Computed values

Crystal; Space group; Theory; Result
Th2MnN3; C2/m; LDA; electronic density of states near the Fermi level (within about 0.4 eV) 0.427 states/eV per atom
RbSnBr₂I; P4/mmm; PBE+SOC; atomic volume 43.2 Å³/atom